DFT results

compound; space group; case; theory; remark; result
Bi2 Ca2 Mg1; Cmc21, no. 36; -; r²SCAN + SOC; The undoped crystal's own electrons and holes change the coefficient by 10 μV/K or more up to 10¹⁸ per cm³ at 300 K, up to 10¹⁹ at 600 K and up to 10¹⁹ at 900 K, and the second set's often at heavier doping and lower temperature too. Those values, of which some even have their sign reversed, hang on the gap, and on giving electrons and holes the same relaxation time. r2SCAN usually makes a gap too narrow. HSE06 gives these bands a gap of 0.20 eV; "intrinsic Seebeck coefficient at room temperature with DOS scattering 218 μV K⁻¹; intrinsic Seebeck coefficient at 600 K with DOS scattering 96 μV K⁻¹; intrinsic Seebeck coefficient at 900 K with DOS scattering 45 μV K⁻¹"
Cd1 K1 Sb1; P4/nmm, no. 129; holes; HSE06 + SOC; -; "peak τ-scaled power factor σS²/τ at room temperature 6.1 ×10¹⁰ W/(m K² s); peak τ-scaled power factor σS²/τ at 600 K 16 ×10¹⁰ W/(m K² s); peak τ-scaled power factor σS²/τ at 900 K 31 ×10¹⁰ W/(m K² s)"
Bi2In4S9; P21/m; S 2p3/2 core level; HSE06; -; binding energy relative to the valence band maximum 159.74 eV
Ba1 Ga4 O8 Sr1; Imm2, no. 44; at a temperature of 600 K; r2SCAN; -; "frequency ω at which the normalized cumulative κ_L of 100 nm grains reaches 50% 52 1/cm; frequency ω at which the normalized cumulative κ_L of 100 nm grains reaches 90% 283 1/cm"
Cu2 In1 Lu2; P4/mbm, no. 127; -; r2SCAN; -; "plasma energy ħω_p 4.5 eV; rms Fermi velocity √⟨v_F²⟩ 0.47 ×10⁶ m/s; total DOS at the Fermi level (both spins) 0.69 per eV per atom; electron-phonon coupling strength 0.45; electron–phonon transport coupling constant λ_tr 0.50; phonon energy at which the cumulative transport electron-phonon coupling reaches half its total 11 meV"
1T-VCl2; -; at a temperature of 600 K; r²SCAN+U+rVV10; -; "phonon thermal conductivity 5.6 W/mK; lattice thermal conductivity κ_pure of isotopically pure material 5.7 W/mK; lattice thermal conductivity including grain-boundary scattering (100 nm grains) 4.6 W/mK; lattice thermal diffusivity α_L 3.0 mm²/s; C_V 1.88 MJ/(m³ K); heat-capacity-weighted phonon–phonon linewidth in per cent of frequency 2.0"
Bi1 H1 O6 Se2; Cmc21, no. 36; -; r²SCAN+rVV10 and r²SCAN; -; maximum longitudinal piezoelectric coefficient e_33* 0.32 C/m²
Ga(IO3)3; P63; at 600 K; r2SCAN; -; "frequency ω at which the normalized cumulative κ_L of 100 nm grains reaches 50% 38 1/cm; frequency ω at which the normalized cumulative κ_L of 100 nm grains reaches 90% 135 1/cm"
delafossite CuFeO2; R-3m, no. 166; -; r²SCAN+U; -; "high-frequency edge of the phonon DOS 728 1/cm; average phonon frequency 328 1/cm; Debye temperature from the mean phonon frequency 628 K; maximum phonon gap 66 1/cm; E_ZPE 60.9 meV/atom; constant-volume specific heat capacity at 298 K 0.521 J g⁻¹ K⁻¹"
Al1 K2 Na1 P2; Ibam, no. 72; -; r²SCAN+rVV10; -; "√⟨u_a²⟩ of K at 298 K 0.152 Å; rms displacement of K along the b axis at 298 K 0.135 Å; u_rms of K along c at 298 K 0.145 Å; √⟨u_a²⟩ of Na at 298 K 0.112 Å; rms displacement of Na along the b axis at 298 K 0.146 Å; u_rms of Na along c at 298 K 0.116 Å"
W2Se3S; P-6m2; at 600 K; r²SCAN+rVV10; -; "cutoff frequency for 50% of the phonon heat transport 83 1/cm; cutoff frequency for 90% of the phonon heat transport 127 1/cm"
As4 Ca3 Cu2 Zn2; P-3m1, no. 164; -; HSE06 + SOC; -; "σ_aa/τ at zero doping and T = 300 K 2.1e-05 ×10¹⁸ per Ω m s; σ_aa/τ at zero doping and T = 600 K 0.025 ×10¹⁸ per Ω m s; σ_aa/τ at zero doping and T = 900 K 0.36 ×10¹⁸ per Ω m s; intrinsic σ/τ along c at room temperature 1.9e-06 ×10¹⁸ per Ω m s; intrinsic σ/τ along c at 600 K 0.0026 ×10¹⁸ per Ω m s; intrinsic σ/τ along c at 900 K 0.036 ×10¹⁸ per Ω m s"